Calculated properties

DFT-r2SCAN gives an O atom (bonded to 4 In; 3.53 Å from the defect) at an O vacancy (charge +2; the missing O was bonded to 2 In and 1 Ga; nearest metals Ga at 2.3 Å, In at 2.5 Å, In at 2.5 Å, Ga at 2.6 Å and In at 2.9 Å) in amorphous In-Ga oxide (In:Ga = 3:1) (remark: not checked against measurements; a learned potential made the glass; without the cell's charged background, about 0.2 eV higher per unit of positive charge; with the core hole its sign may differ) an initial-state O 1s binding energy relative to the average for oxygen in the defect-free film of -0.20 eV and a ΔE_B(O 1s, initial state) with respect to the same site in the defect-free cell of -0.09 eV.
DFT-r2SCAN gives an O atom (bonded to 3 In and 1 Zn; to 2 In and 1 Zn without the defect; 2.69 Å from the defect) at an O vacancy (charge +2; the missing O was bonded to 2 In and 1 Zn; nearest metals Zn at 2.3 Å, In at 2.5 Å, In at 2.9 Å, Zn at 3.2 Å and In at 3.2 Å) in amorphous In-Zn mixed oxide with a molar In-to-Zn ratio of 5:1 (remark: not checked against measurements; a learned potential made the glass; without the cell's charged background, about 0.2 eV higher per unit of positive charge; with the core hole its sign may differ) an initial-state O 1s binding energy relative to the average for oxygen in the defect-free film of 0.23 eV and a ΔE_B(O 1s, initial state) with respect to the same site in the defect-free cell of 0.41 eV.
DFT-r2SCAN predicts that an O atom (bonded to 1 Ga and 2 Zn; 3.47 Å from the defect) at interstitial H (charge -1; as a hydroxyl; nearest metals Ga at 2.5 Å, Ga at 2.6 Å, Zn at 2.6 Å, Zn at 2.9 Å and Zn at 3.4 Å) in amorphous Ga-Zn oxide (Ga:Zn = 1:1) (remark: not checked against measurements; a learned potential made the glass; metals trap two of the electrons; includes a lasting rearrangement of the glass; without the cell's charged background, about 0.2 eV higher per unit of positive charge; with the core hole its sign may differ) has an initial-state O 1s binding energy relative to the average for oxygen in the defect-free film of -0.47 eV and a ΔE_B(O 1s, initial state) with respect to the same site in the defect-free cell of 0.06 eV.
DFT-r2SCAN gives an O atom (bonded to 2 In and 1 Ga; 3.45 Å from the defect) at interstitial H (charge -1; as H on metal; nearest metals Ga at 1.5 Å, Ga at 2.8 Å, Ga at 3.0 Å, Ga at 3.3 Å and In at 3.4 Å) in amorphous In-Ga mixed oxide with a molar In-to-Ga ratio of 1:2 (remark: not checked against measurements; a learned potential made the glass; usually not the lowest form at this charge; without the cell's charged background, about 0.2 eV higher per unit of positive charge; with the core hole its sign may differ) an initial-state O 1s binding energy relative to the average for oxygen in the defect-free film of 0.17 eV and a ΔE_B(O 1s, initial state) with respect to the same site in the defect-free cell of 0.10 eV.
DFT-r2SCAN predicts that an O atom (bonded to 3 In and 1 Zn; 2.74 Å from the defect) at interstitial H (charge +1; as a hydroxyl; nearest metals Zn at 2.4 Å, In at 2.5 Å, In at 2.6 Å, In at 2.7 Å and Zn at 2.8 Å) in amorphous In-Zn mixed oxide with a molar In-to-Zn ratio of 2:1 (remark: not checked against measurements; a learned potential made the glass; without the cell's charged background, about 0.2 eV higher per unit of positive charge; with the core hole its sign may differ) has an initial-state O 1s binding energy relative to the average for oxygen in the defect-free film of -0.20 eV and a ΔE_B(O 1s, initial state) with respect to the same site in the defect-free cell of 0.12 eV.
DFT-r2SCAN predicts that an O atom (bonded to 3 Ga and 1 Zn; to 2 Ga and 2 Zn without the defect; 3.39 Å from the defect) at interstitial H (charge +1; as a hydroxyl; nearest metals Ga at 2.4 Å, Ga at 2.4 Å, Ga at 2.5 Å, Ga at 2.9 Å and Zn at 3.1 Å) in amorphous Ga-Zn mixed oxide with a molar Ga-to-Zn ratio of 5:1 (remark: not checked against measurements; a learned potential made the glass; without the cell's charged background, about 0.2 eV higher per unit of positive charge; with the core hole its sign may differ) has an initial-state O 1s binding energy relative to the average for oxygen in the defect-free film of 0.45 eV and a ΔE_B(O 1s, initial state) with respect to the same site in the defect-free cell of 0.91 eV.
DFT-r2SCAN predicts that an O atom (neighbours Zn at 1.84 Å (which has 4 O), Zn at 1.86 Å (4 O), In at 2.05 Å (5 O); 3.91 Å from the defect) at interstitial H (charge -1; as H on metal; nearest metals Zn at 1.6 Å, In at 2.0 Å, Zn at 2.4 Å, Zn at 2.7 Å and Zn at 3.1 Å) in amorphous In-Zn mixed oxide with a molar In-to-Zn ratio of 1:1 (remark: not checked against measurements; a learned potential made the glass; usually not the lowest form at this charge; includes a lasting rearrangement of the glass; without the cell's charged background, about 0.2 eV higher per unit of positive charge; with the core hole its sign may differ) has an initial-state O 1s binding energy relative to the average for oxygen in the defect-free film of -0.65 eV and a ΔE_B(O 1s, initial state) with respect to the same site in the defect-free cell of -0.62 eV.
DFT-r2SCAN predicts that an O atom (bonded to 2 In, 1 Ga and 1 Zn; 3.54 Å from the defect) at an O vacancy (charge 0; the missing O was bonded to 2 In, 1 Ga and 1 Zn; nearest metals In at 1.7 Å, Ga at 1.8 Å, Zn at 2.2 Å, In at 2.4 Å and In at 3.4 Å) in amorphous 3:2:1 indium-gallium-zinc oxide (remark: not checked against measurements; a learned potential made the glass; with the core hole its sign may differ) has an initial-state O 1s binding energy relative to the average for oxygen in the defect-free film of -0.03 eV and a ΔE_B(O 1s, initial state) with respect to the same site in the defect-free cell of 0.05 eV.